{"formula": "LiRhO₂(0001) [R3̄m]/Si(110) [Fd3̄m]", "xc": "r2SCAN+rVV10 with HSE06 band edges", "valence-band edge of LiRhO₂ above that of Si [eV]": -1.72, "conduction-band edge of LiRhO₂ above that of Si [eV]": 0.549}
{"formula": "SiC₂N₄(110) [Pn3̄m]/SnO₂(100) [P4₂/mnm], fit 3", "xc": "r2SCAN+rVV10 with HSE06 band edges", "valence-band edge of SiC₂N₄ above that of SnO₂ [eV]": 1.06, "conduction-band edge of SiC₂N₄ above that of SnO₂ [eV]": 3.77}
{"formula": "CaF₂(111) [Fm3̄m]/KLuS₂(0001) [R3̄m]", "xc": "r2SCAN+rVV10 with HSE06 band edges", "valence-band edge of CaF₂ above that of KLuS₂ [eV]": -6.75, "conduction-band edge of CaF₂ above that of KLuS₂ [eV]": -0.542}
{"formula": "P63/mmc K3As(0001) on R-3 MgPSe3(0001)", "xc": "r2SCAN+rVV10 with HSE06 band edges", "valence-band edge of K₃As above that of MgPSe₃ [eV]": 1.73, "conduction-band edge of K₃As above that of MgPSe₃ [eV]": -0.543}
{"formula": "Pnma Ca2Sn(100) on Cmcm CaSO4(010)", "xc": "r2SCAN+rVV10 with HSE06 band edges", "valence-band edge of Ca₂Sn above that of CaSO₄ [eV]": 5.98, "conduction-band edge of Ca₂Sn above that of CaSO₄ [eV]": -1.86}
{"formula": "La₂Zr₂O₇(110) [Fd3̄m]/KHoS₂(0001) [R3̄m]", "xc": "r2SCAN+rVV10 with HSE06 band edges", "remark": "4f levels left out", "valence-band edge of La₂Zr₂O₇ above that of KHoS₂ [eV]": -1.99, "conduction-band edge of La₂Zr₂O₇ above that of KHoS₂ [eV]": 0.374}
{"formula": "IrF₃(0001) [R3̄c]/SrCO₃(100) [Pnma]", "xc": "r2SCAN+rVV10 with HSE06 band edges", "valence-band edge of IrF₃ above that of SrCO₃ [eV]": 1.51, "conduction-band edge of IrF₃ above that of SrCO₃ [eV]": -1.67}
{"formula": "PbSe(100) [Fm3̄m]/KLaS₂(101̄4) [R3̄m]", "xc": "r2SCAN+rVV10 with HSE06 band edges", "valence-band edge of PbSe above that of KLaS₂ [eV]": 2.01, "conduction-band edge of PbSe above that of KLaS₂ [eV]": -1.13}
{"formula": "Si(110) [Fd3̄m]/CuGaS₂(103) [I4̄2d], fit 4", "xc": "r2SCAN+rVV10 with HSE06 band edges", "valence-band edge of Si above that of CuGaS₂ [eV]": 0.595, "conduction-band edge of Si above that of CuGaS₂ [eV]": -0.473}
{"formula": "Pnnm In4Te3(100) on R-3m RbErS2(10-14)", "xc": "r2SCAN+rVV10 with HSE06 band edges", "remark": "4f levels left out", "valence-band edge of In₄Te₃ above that of RbErS₂ [eV]": 2.16, "conduction-band edge of In₄Te₃ above that of RbErS₂ [eV]": -0.540}
{"formula": "F-43m ScAuSn(110) on I-42d CuInS2(110)", "xc": "r2SCAN+rVV10 with HSE06 band edges", "valence-band edge of ScAuSn above that of CuInS₂ [eV]": 1.08, "conduction-band edge of ScAuSn above that of CuInS₂ [eV]": 0.0470}
{"formula": "CaZrO₃(001) [Pnma]/AlInP₂(100) [P4̄m2] [zincblende (110)]", "xc": "r2SCAN+rVV10 with HSE06 band edges", "valence-band edge of CaZrO₃ above that of AlInP₂ [eV]": -3.01, "conduction-band edge of CaZrO₃ above that of AlInP₂ [eV]": 0.434}
{"formula": "Pnna SnWO4(110) on Fd-3m C(100), fit 3", "xc": "r2SCAN+rVV10 with HSE06 band edges", "valence-band edge of SnWO₄ above that of C [eV]": -0.355, "conduction-band edge of SnWO₄ above that of C [eV]": -3.88}
{"formula": "ZnV₂O₆(001) [C2/m]/BiVO₄(110) [C2/c]", "xc": "r2SCAN+rVV10 with HSE06 band edges", "valence-band edge of ZnV₂O₆ above that of BiVO₄ [eV]": -0.0332, "conduction-band edge of ZnV₂O₆ above that of BiVO₄ [eV]": 0.412}
{"formula": "Bi₂GeO₅(110) [Cmc2₁]/TlCl(100) [Pm3̄m], fit 2", "xc": "r2SCAN+rVV10 with HSE06 band edges", "valence-band edge of Bi₂GeO₅ above that of TlCl [eV]": -1.04, "conduction-band edge of Bi₂GeO₅ above that of TlCl [eV]": 0.228}
{"formula": "HfZrO₄(001) [P2₁] [ferroelectric hafnia (100)]/HfGeO₄(001) [I4₁/a]", "xc": "r2SCAN+rVV10 with HSE06 band edges", "valence-band edge of HfZrO₄ above that of HfGeO₄ [eV]": 0.360, "conduction-band edge of HfZrO₄ above that of HfGeO₄ [eV]": -0.163}